Calculated properties

We ran r2SCAN on GaInTe2Zr2 [P-4m2, No. 115] and found that its total magnetic moment per atom is 0.00 Bohr magnetons per atom.
When bct In(101) on a rhombohedral CuAlO2(11-20) substrate, lattice match 3 is calculated with r²SCAN+rVV10 with HSE06 band edges (remark: this method failed a lab check: a barrier's change between two metals on one substrate), the φ_Bn is 1.67 eV and the φ_Bp is 1.83 eV.
We ran r2SCAN on B4TaZr [P6/mmm, No. 191] and found that its volume per atom is 9.7 A^3/atom.
When a film of tetragonal CuGaS2(110) on orthorhombic Sc2Se3(001) is calculated with r²SCAN+rVV10, the ideal work of separation (W_sep) is 1.12 J/m2, the smallest cross-interface atomic separation is 2.41 Å and the interface dipole (ID) is 0.486 eV.
We ran r2SCAN on Hf6RuSb2 [P-62m, No. 189] and found that its bulk modulus K is 133 GPa.
When In0.375Ga0.625As/In0.4375Al0.5625P on In0.375Ga0.625As(001) is calculated with HSE06 + SOC, the barrier height for electrons going from In0.375Ga0.625As to In0.4375Al0.5625P is 0.497 eV, the barrier height for holes going from In0.375Ga0.625As to In0.4375Al0.5625P is 0.629 eV, the calculated E_g(In0.375Ga0.625As) is 0.743 eV and the calculated E_g(In0.4375Al0.5625P) is 1.87 eV.
We ran r²SCAN+rVV10 with HSE06 band edges on TiO2(100) [P4_2/mnm] on top of cubic CsPbBr3(100) and found that its barrier height for holes going from TiO2 to CsPbBr3 is -2.73 eV and its barrier height for electrons going from CsPbBr3 to TiO2 is -0.381 eV.
We ran r²SCAN+rVV10 with HSE06 band edges on TiN(100)/1L arsenene (remark: this method failed a lab check: a barrier's change between two contacts, against spectra) and found that its φ_Bn is 0.196 eV and its φ_Bp is 1.91 eV.
We ran r²SCAN+rVV10 with HSE06 band edges on δ-TaNi3(010) on a B3 AlSb(110) substrate (remark: this method failed a lab check: a barrier's change between two metals on one substrate) and found that its φ_Bn is 1.07 eV and its φ_Bp is 0.488 eV.
We ran PBEsol on B18Os2Re4Sc2Ti13 [Cmmm, No. 65] and found that its modulus of rigidity is 189 GPa and its E is 455 GPa.
When Fm-3m LiF(100) on I4/mmm Sr4As2O(101) is calculated with r²SCAN+rVV10 with HSE06 band edges, the barrier height for holes going from LiF to Sr4As2O is -6.44 eV and the barrier height for electrons going from Sr4As2O to LiF is 3.67 eV.
We ran r²SCAN+rVV10 on C2/m CuAl(11-2) on F-43m AlSb(110) (remark: this method failed a lab check: work of separation) and found that its ideal work of separation (W_sep) is 1.41 J/m2.